Calculated properties

formula, space group, theory, result, measured
CuAl5S8, "F-43m, no. 216", r2SCAN, dominant Raman mode frequency 456 1/cm; % of total integrated Raman intensity in the dominant peak 48; Raman efficiency dS/dΩ of the most intense line 340 ×10⁻⁹ per cm per sr; total Raman scattering efficiency 710 ×10⁻⁹ per cm per sr; average electronic dielectric constant 6.12, -
CsIn3F10, Pmma, r2SCAN, dominant Raman mode frequency 121 1/cm; % of total integrated Raman intensity in the dominant peak 29; Raman efficiency dS/dΩ of the most intense line 18 ×10⁻⁹ per cm per sr; total Raman scattering efficiency 60 ×10⁻⁹ per cm per sr; average electronic dielectric constant 2.33, -
Mg2CdSe3, Cc, r2SCAN+rVV10 and r2SCAN, dominant Raman mode frequency 59 1/cm; % of total integrated Raman intensity in the dominant peak 29; Raman efficiency dS/dΩ of the most intense line 88 ×10⁻⁹ per cm per sr; total Raman scattering efficiency 310 ×10⁻⁹ per cm per sr; average electronic dielectric constant 4.83, -
thortveitite (Sc2Si2O7), C2/m, r2SCAN, dominant Raman mode frequency 422 1/cm; % of total integrated Raman intensity in the dominant peak 18; Raman efficiency dS/dΩ of the most intense line 31 ×10⁻⁹ per cm per sr; total Raman scattering efficiency 170 ×10⁻⁹ per cm per sr; average electronic dielectric constant 3.33, -
RhSF, "P3m1, no. 156", r2SCAN+rVV10 and r2SCAN, dominant Raman mode frequency 330 1/cm; % of total integrated Raman intensity in the dominant peak 52; Raman efficiency dS/dΩ of the most intense line 3800 ×10⁻⁹ per cm per sr; total Raman scattering efficiency 7200 ×10⁻⁹ per cm per sr; average electronic dielectric constant 8.77, -
AlSiP, R3m, r2SCAN, dominant Raman mode frequency 499 1/cm; % of total integrated Raman intensity in the dominant peak 31; Raman efficiency dS/dΩ of the most intense line 480 ×10⁻⁹ per cm per sr; total Raman scattering efficiency 1600 ×10⁻⁹ per cm per sr; average electronic dielectric constant 9.04, -
Ba4Nb2WO12, "R3m, no. 160", r2SCAN, dominant Raman mode frequency 766 1/cm; % of total integrated Raman intensity in the dominant peak 24; Raman efficiency dS/dΩ of the most intense line 320 ×10⁻⁹ per cm per sr; total Raman scattering efficiency 1300 ×10⁻⁹ per cm per sr; average electronic dielectric constant 4.60, -
RbB5O6(OH)4·2H2O, "Aea2, no. 41", r2SCAN+rVV10 and r2SCAN, dominant Raman mode frequency 3048 1/cm; % of total integrated Raman intensity in the dominant peak 19; Raman efficiency dS/dΩ of the most intense line 35 ×10⁻⁹ per cm per sr; total Raman scattering efficiency 180 ×10⁻⁹ per cm per sr; average electronic dielectric constant 2.14, -
Te2SO7, "Pmn21, no. 31", r2SCAN+rVV10 and r2SCAN, dominant Raman mode frequency 466 1/cm; % of total integrated Raman intensity in the dominant peak 15; Raman efficiency dS/dΩ of the most intense line 320 ×10⁻⁹ per cm per sr; total Raman scattering efficiency 2200 ×10⁻⁹ per cm per sr; average electronic dielectric constant 3.84, -
AlAs3O9, Cc, r2SCAN, dominant Raman mode frequency 376 1/cm; % of total integrated Raman intensity in the dominant peak 16; Raman efficiency dS/dΩ of the most intense line 100 ×10⁻⁹ per cm per sr; total Raman scattering efficiency 640 ×10⁻⁹ per cm per sr; average electronic dielectric constant 2.97, -
CoInTeO6, "P312, no. 149", r2SCAN+U and r2SCAN, dominant Raman mode frequency 734 1/cm; % of total integrated Raman intensity in the dominant peak 51; Raman efficiency dS/dΩ of the most intense line 380 ×10⁻⁹ per cm per sr; total Raman scattering efficiency 750 ×10⁻⁹ per cm per sr; average electronic dielectric constant 4.72, -
cobaltite (CoAsS), -, r2SCAN, dominant Raman mode frequency 259 1/cm; % of total integrated Raman intensity in the dominant peak 15; Raman efficiency dS/dΩ of the most intense line 2800 ×10⁻⁹ per cm per sr; total Raman scattering efficiency 19000 ×10⁻⁹ per cm per sr; average electronic dielectric constant 18.54, -
triclinic CaGe2O5, -, r2SCAN, dominant Raman mode frequency 825 1/cm; % of total integrated Raman intensity in the dominant peak 20; Raman efficiency dS/dΩ of the most intense line 64 ×10⁻⁹ per cm per sr; total Raman scattering efficiency 320 ×10⁻⁹ per cm per sr; average electronic dielectric constant 3.54, -
double perovskite Sr2AlNbO6, -, r2SCAN, dominant Raman mode frequency 849 1/cm; % of total integrated Raman intensity in the dominant peak 51; Raman efficiency dS/dΩ of the most intense line 290 ×10⁻⁹ per cm per sr; total Raman scattering efficiency 570 ×10⁻⁹ per cm per sr; average electronic dielectric constant 4.24, -
NaSrP, "P-62m, no. 189", r2SCAN+rVV10 and r2SCAN, dominant Raman mode frequency 93 1/cm; % of total integrated Raman intensity in the dominant peak 31; Raman efficiency dS/dΩ of the most intense line 370 ×10⁻⁹ per cm per sr; total Raman scattering efficiency 1200 ×10⁻⁹ per cm per sr; average electronic dielectric constant 6.70, -
MoO3, P63, r2SCAN, dominant Raman mode frequency 801 1/cm; % of total integrated Raman intensity in the dominant peak 25; Raman efficiency dS/dΩ of the most intense line 3400 ×10⁻⁹ per cm per sr; total Raman scattering efficiency 14000 ×10⁻⁹ per cm per sr; average electronic dielectric constant 5.64, "MoO3 (Pnma): electronic permittivity 5 (300 K, average over directions)"
half-Heusler HfIrSb, -, r2SCAN, dominant Raman mode frequency 163 1/cm; % of total integrated Raman intensity in the dominant peak 53; Raman efficiency dS/dΩ of the most intense line 3000 ×10⁻⁹ per cm per sr; total Raman scattering efficiency 5600 ×10⁻⁹ per cm per sr; average electronic dielectric constant 14.30, -
BeS, "P63mc, no. 186", r2SCAN, dominant Raman mode frequency 563 1/cm; % of total integrated Raman intensity in the dominant peak 41; Raman efficiency dS/dΩ of the most intense line 51 ×10⁻⁹ per cm per sr; total Raman scattering efficiency 120 ×10⁻⁹ per cm per sr; average electronic dielectric constant 4.94, -
CuGa3P2Se2, "P-4m2, no. 115", r2SCAN, dominant Raman mode frequency 252 1/cm; % of total integrated Raman intensity in the dominant peak 37; Raman efficiency dS/dΩ of the most intense line 4000 ×10⁻⁹ per cm per sr; total Raman scattering efficiency 11000 ×10⁻⁹ per cm per sr; average electronic dielectric constant 9.42, -
ScAu2In, "Fm-3m, no. 225", r2SCAN, dominant Raman mode frequency 68 1/cm, -
AgCd2GaSe4, "I-42m, no. 121", r2SCAN+rVV10 and r2SCAN, dominant Raman mode frequency 158 1/cm; % of total integrated Raman intensity in the dominant peak 41; Raman efficiency dS/dΩ of the most intense line 2000 ×10⁻⁹ per cm per sr; total Raman scattering efficiency 4900 ×10⁻⁹ per cm per sr; average electronic dielectric constant 7.06, -
BiO2, C2/c, r2SCAN, dominant Raman mode frequency 149 1/cm; % of total integrated Raman intensity in the dominant peak 24; Raman efficiency dS/dΩ of the most intense line 1600 ×10⁻⁹ per cm per sr; total Raman scattering efficiency 6400 ×10⁻⁹ per cm per sr; average electronic dielectric constant 6.29, -
Ag2CdSiSe2S2, "C2, no. 5", r2SCAN, dominant Raman mode frequency 298 1/cm; % of total integrated Raman intensity in the dominant peak 30; Raman efficiency dS/dΩ of the most intense line 1300 ×10⁻⁹ per cm per sr; total Raman scattering efficiency 4500 ×10⁻⁹ per cm per sr; average electronic dielectric constant 6.47, -
CaAg2GeS4, "I222, no. 23", r2SCAN, dominant Raman mode frequency 356 1/cm; % of total integrated Raman intensity in the dominant peak 55; Raman efficiency dS/dΩ of the most intense line 3500 ×10⁻⁹ per cm per sr; total Raman scattering efficiency 6400 ×10⁻⁹ per cm per sr; average electronic dielectric constant 6.27, -
ScTiTaO6, "P42nm, no. 102", r2SCAN, dominant Raman mode frequency 437 1/cm; % of total integrated Raman intensity in the dominant peak 24; Raman efficiency dS/dΩ of the most intense line 340 ×10⁻⁹ per cm per sr; total Raman scattering efficiency 1400 ×10⁻⁹ per cm per sr; average electronic dielectric constant 5.51, -
GaZrSbO6, "P42nm, no. 102", r2SCAN, dominant Raman mode frequency 626 1/cm; % of total integrated Raman intensity in the dominant peak 22; Raman efficiency dS/dΩ of the most intense line 83 ×10⁻⁹ per cm per sr; total Raman scattering efficiency 370 ×10⁻⁹ per cm per sr; average electronic dielectric constant 4.26, -
cubic BAs, -, r2SCAN, dominant Raman mode frequency 698 1/cm; % of total integrated Raman intensity in the dominant peak 100; Raman efficiency dS/dΩ of the most intense line 4500 ×10⁻⁹ per cm per sr; total Raman scattering efficiency 4500 ×10⁻⁹ per cm per sr; average electronic dielectric constant 9.32, -
ZnInGaSeS3, P1, r2SCAN, dominant Raman mode frequency 187 1/cm; % of total integrated Raman intensity in the dominant peak 26; Raman efficiency dS/dΩ of the most intense line 730 ×10⁻⁹ per cm per sr; total Raman scattering efficiency 2800 ×10⁻⁹ per cm per sr; average electronic dielectric constant 5.73, -
Ag3PO4, "R3c, no. 161", r2SCAN, dominant Raman mode frequency 883 1/cm; % of total integrated Raman intensity in the dominant peak 33; Raman efficiency dS/dΩ of the most intense line 140 ×10⁻⁹ per cm per sr; total Raman scattering efficiency 420 ×10⁻⁹ per cm per sr; average electronic dielectric constant 4.18, -
BaPtTeO6, "P312, no. 149", r2SCAN, dominant Raman mode frequency 668 1/cm; % of total integrated Raman intensity in the dominant peak 59; Raman efficiency dS/dΩ of the most intense line 510 ×10⁻⁹ per cm per sr; total Raman scattering efficiency 870 ×10⁻⁹ per cm per sr; average electronic dielectric constant 4.02, -
Na2CN2, "C2/m, no. 12", r2SCAN, dominant Raman mode frequency 142 1/cm; % of total integrated Raman intensity in the dominant peak 30; Raman efficiency dS/dΩ of the most intense line 100 ×10⁻⁹ per cm per sr; total Raman scattering efficiency 340 ×10⁻⁹ per cm per sr; average electronic dielectric constant 2.64, -
WSeS, "P-3m1, no. 164", r2SCAN+rVV10 and r2SCAN, dominant Raman mode frequency 255 1/cm; % of total integrated Raman intensity in the dominant peak 41; Raman efficiency dS/dΩ of the most intense line 1900 ×10⁻⁹ per cm per sr; total Raman scattering efficiency 4600 ×10⁻⁹ per cm per sr; average electronic dielectric constant 11.30, -